First-principles data

We ran DFT (LDA) on WMo2VS8 (Imm2) and found that its density of states within about 0.4 eV of the Fermi energy is 0.235 states/eV per atom.

When HfSiTe (P4/nmm) is calculated with r2SCAN+rVV10, the density of states within about 0.4 eV of the Fermi energy is 0.208 states/eV per atom.

We ran MS2 on a sheet of W2Mo2Te3Se5 and found that its density of states within about 0.4 eV of the Fermi energy is 0.217 states/eV per atom.

We ran DFT-r2SCAN on a C dopant on a N site (CN) (next to 2 Ta and 4 W) in TaW2MoN4 (Amm2) (8.33% C) and found that its density of states within about 0.4 eV of the Fermi energy is 0.402 states/eV per atom.

When Pd3Ni3GeSi2 (P-6) is calculated with DFT-r2SCAN, the density of states within about 0.4 eV of the Fermi energy is 0.238 states/eV per atom.

We ran DFT-PBEsol on SrRuO3 (Cmcm) and found that its density of states within about 0.4 eV of the Fermi energy is 0.647 states/eV per atom.

We ran DFT (LDA) on a Cl dopant on a Se site (ClSe) in Cu3Se2 (P-42_1m) (12.5% Cl) and found that its density of states within about 0.4 eV of the Fermi energy is 0.493 states/eV per atom.

When a neutral Cr antisite on the Co site (CrCo) in Co2CrSi (Fm-3m) (32-atom cell) is calculated with DFT (LDA) (remark: doubtful), the density of states within about 0.4 eV of the Fermi energy is 0.809 states/eV per atom, the DOS spin polarization near EF is 48.62 %, the net spin magnetisation per cell is 28.89 Bohr magnetons and the maximum site-projected spin moment is 1.844 Bohr magnetons.

When a Sn dopant on a Ti site (SnTi) in HfTi2N3 (P-3m1) (1 in 8) is calculated with optB88-vdW, the density of states within about 0.4 eV of the Fermi energy is 0.401 states/eV per atom.

When SnMoS4 (C2/m) is calculated with DFT (LDA), the density of states within about 0.4 eV of the Fermi energy is 0.405 states/eV per atom.

When TaWSi4 (Cmmm) is calculated with DFT-PBEsol, the density of states within about 0.4 eV of the Fermi energy is 0.251 states/eV per atom.

We ran DFT-PBEsol on neutral interstitial Cu (Cu_i) in CuHfTiSb3 (Pmm2) (24-atom cell) and found that its density of states within about 0.4 eV of the Fermi energy is 0.599 states/eV per atom.

We ran rSCAN on a neutral Ba interstitial in BaPd2As2 (P2/m) (30-atom cell) and found that its density of states within about 0.4 eV of the Fermi energy is 0.365 states/eV per atom.

We ran DFT-r2SCAN on a Mn dopant on a Fe site (MnFe) (site 2 of 3) in Fe5PtNi4 (P4/mmm) (20% Mn) and found that its density of states within about 0.4 eV of the Fermi energy is 0.658 states/eV per atom, its DOS spin polarization near EF is -55.91 %, its net spin magnetisation per cell is 18.95 Bohr magnetons and its maximum site-projected spin moment is 3.611 Bohr magnetons.

When a Sb dopant on a Mo site (SbMo) (site 2 of 2) in W2MoN3 (P3m1) (1 in 8) is calculated with DFT-r2SCAN, the density of states within about 0.4 eV of the Fermi energy is 0.549 states/eV per atom.

We ran DFT-PBEsol on rhombohedral Sb (R-3m) (under +1.5% of biaxial strain in the (0001) plane) and found that its density of states within about 0.4 eV of the Fermi energy is 0.266 states/eV per atom.